At the HISS level, V_S near the interface of amorphous HfO2 deposited on monolayer WS2 (defect depth 1.5 Å from interface 1, host monolayer WS2) (remark: one site in one model; shallow levels aren't counted) shows a lowest-energy charge state when the Fermi level lies at the monolayer WS2 valence-band edge of 0.00 e and a stable charge state with the Fermi level at the conduction band minimum of monolayer WS2 of -1 e.